DFT results

We ran DFT-r2SCAN on Ag2Ni2CoRh (P1) (remark: doubtful: it relaxed to a cell whose proportions differ from the given one's by over 8%) and found that its density of states within about 0.4 eV of the Fermi level is 0.823 states/eV per atom, its spin polarisation near the Fermi level is -59.37 %, its largest spin moment on one atom is 2.179 μB and its energy of mixing from RhCo3Ag2 and RhNi3Ag2 in the Cm structure is -7.422 meV/atom.